Crystal  Space group  System  Theory  Remark  Surface energy σ [J/m^2]
Pd₃Zn₂Al₂(0001) slab  R-3m  20.4 Å film  r²SCAN+rVV10  doubtful: it includes the strain energy of another functional's geometry  1.46
SrMg₂As₂(10-11) slab  P-3m1  6.8 Å film  HSE06 hybrid DFT  -  0.52
MgCd₂SSe₂(010) slab  Cmc2₁  7.3 Å film  DFT (PBEsol)  -  0.38
La₆RuTe₅(010) slab  C2/m  13.4 Å film  PET-OMat-S (machine-learned potential)  -  0.47